We ran harmonic transition-state theory on r²SCAN+rVV10//rev-vdW-DF2 on CHCHCCHCH(ads) → CHCHCCH(ads) + CH(ads) on Ir(100) (remark: the same calculation in rev-vdW-DF2 missed its lab check on barriers) and found that its decadic logarithm of the forward rate coefficient in s⁻¹ at 200 °C is -1.4, its decadic logarithm of the forward rate coefficient in s⁻¹ at 300 °C is 1.2, its decadic logarithm of the forward rate coefficient in s⁻¹ at 400 °C is 2.9 and its 300 °C reverse rate constant per site at unit coverages, log10(k/s⁻¹) is -1.3.